DFT results

We ran r²SCAN on r²SCAN+rVV10 geometries on an unsupported 6-cation-layer HfO2 (100) slab cleaved from the monoclinic P21/c phase (at -3% biaxial strain, bare) (remark: not checked against measurements) and found that its surface energy (mean of both faces, relative to the equally strained crystal) is 2.05 J/m², its energy relative to the bulk monoclinic (P21/c) phase without strain is 641.8 meV per cation, its energy of the equally strained crystal that it was cut from relative to the bulk monoclinic (P21/c) phase without strain is 94.8 meV per cation and its magnitude of the difference between its faces' vacuum levels is 0.00 eV.